Computed values

[CCSD(T) with measured sublimation enthalpies] the reaction Ir(hfac)(CO)2(g) + 10 H2O(g) → Ir(s) + 7 CO2(g) + 15/2 H2(g) + 6 HF(g), hfac: hexafluoroacetylacetonate: ΔH_298K for the reaction = -0.51 eV
[ωB97M-V with measured sublimation enthalpies and rev-vdW-DF2's formation energy of the solid] reaction Ir(C2H4)2Cp(g) + 15/7 AlH(CH3)2(g) → IrAl(s) + 8/7 AlCp(g) + 2 C2H4(g) + 25/7 CH4(g) (remark: this method missed its lab check): ΔH_298K for the reaction = -3.59 eV
[ωB97M-V with measured sublimation enthalpies and rev-vdW-DF2's formation energy of the solid] the reaction TiI4(g) + 4 SiH3Cl(g) → TiSi2(s) + 2 SiCl2(g) + 6 H2(g) + 2 I2(g) (remark: this method missed its lab check): ΔH_298K for the reaction = 4.20 eV
[CCSD(T) with measured sublimation enthalpies and rev-vdW-DF2's formation energy of the solid] reaction 4 Al(CH3CH(CH2)CH3)3(g) + TiCpCl3(g) → TiAl(s) + 3 AlCl(g) + 12 CH3C(CH2)CH3(g) + 5/3 CH3CCH(g) + 31/6 H2(g): ΔH_298K for the reaction = 14.47 eV